Task: estimate the transition-state theory on r²SCAN+rVV10 result for the reaction [C5H7O2]* + Mo(CO)6 → [C5H7O2]Mo(CO)5* + CO at a full inhibitor layer of acetylacetone (enol) (bound by Hacac → C5H7O2* + ½ H2; 3.4 per nm²) on bare (100) face of TiN (surface cell area 1.78 nm², p = 10 Pa) (remark: not checked against measurements; from a constrained structure, not a true saddle; its electronic state is in doubt; the final products' energy is unknown; with estimated vibrations).
Answer: lg(r_net / s⁻¹) per site, competing pathways excluded, T = 150 °C -45.1, lg(r_net / s⁻¹) per site, competing pathways excluded, T = 250 °C -36.9 and lg(r_net / s⁻¹) per site, competing pathways excluded, T = 350 °C -31.3

Q: What does transition-state theory on HSE06-D3(BJ)//r²SCAN+rVV10 give for the reaction O-H* + Ir(MeCp)(chd) → O-Ir(chd)* + MeCpH (Ir(MeCp)(chd) = (1,3-cyclohexadiene)(methylcyclopentadienyl)iridium) at a full inhibitor layer of (dimethylamino)trimethylsilane (bound by SiMe3(NMe2) + H* → SiC3H9* + C2H7N; 0.7 per nm²) on methylated amorphous SiO2 (a model of SiOCH), with 2.8 Si-CH3 and 1.4 OH per nm² (1.45 nm² cell, gas at 10 Pa) (remark: not checked against measurements; one patch of a glass that a learned potential made; the slab may have a lower form; with estimated vibrations)?
A: The lg(r_net / s⁻¹) per site, competing pathways excluded, T = 150 °C is -17.0, the lg(r_net / s⁻¹) per site, competing pathways excluded, T = 250 °C is -13.2 and the lg(r_net / s⁻¹) per site, competing pathways excluded, T = 350 °C is -11.1.

Q: What does transition-state theory on HSE06-D3(BJ)//r²SCAN+rVV10 give for the reaction O-[C6H15Si]* + Hf(NMe2)4 → O-Hf(NMe2)3* + [C6H15Si]NMe2 (Hf(NMe2)4 = tetrakis(dimethylamido)hafnium) at a full inhibitor layer of butyl(dimethylamino)dimethylsilane (bound by SiMe2(nBu)(NMe2) + H* → SiC6H15* + C2H7N; 2.5 per nm²) on amorphous HfO2 film surface with an areal OH density of 6.7/nm² (surface cell area 1.19 nm², p = 10 Pa) (remark: not checked against measurements; from a constrained structure, not a true saddle; one patch of a glass that a learned potential made; the final products' energy is unknown; with estimated vibrations)?
A: The lg(r_net / s⁻¹) per site, competing pathways excluded, T = 150 °C is -52.5, the lg(r_net / s⁻¹) per site, competing pathways excluded, T = 250 °C is -44.0 and the lg(r_net / s⁻¹) per site, competing pathways excluded, T = 350 °C is -38.1.

Task: estimate the transition-state theory on rev-vdW-DF2//r²SCAN+rVV10 result for the reaction MoCl5 → MoCl4* + Cl* at a full inhibitor layer of phenylphosphonic acid (bound by PhPO3H2 → PC6H6O3* + ½ H2; 2.0 per nm²) on bare (110) face of tungsten (surface cell area 1.48 nm², p = 10 Pa) (remark: not checked against measurements; from a constrained structure, not a true saddle; the adsorbed precursor is ionized, so this holds only at about one per cell; with estimated vibrations).
Answer: lg(r_net / s⁻¹) per site, competing pathways excluded, T = 250 °C -13.9, lg(r_net / s⁻¹) per site, competing pathways excluded, T = 400 °C -8.3 and lg(r_net / s⁻¹) per site, competing pathways excluded, T = 550 °C -5.0